Calculated properties

r²SCAN on HSE06 geometries gives a pair made of a Si-site vacancy and an interstitial F atom in 4H-silicon carbide [P6₃mc] (4H polytype, charge -1, spin 1, on the hexagonal site of Si, about Cs symmetry, nucleus: C with 4 Si at 1.87 to 1.90 Å, 2.89 Å from the atom with the most spin, mean of 2 alike) (remark: in a test radical the isotropic part was over 25% off the all-electron value) an isotropic ¹³C hyperfine coupling a of 8.36 MHz and an axial ¹³C hyperfine coupling b (A∥ = a + 2b) of 1.53 MHz.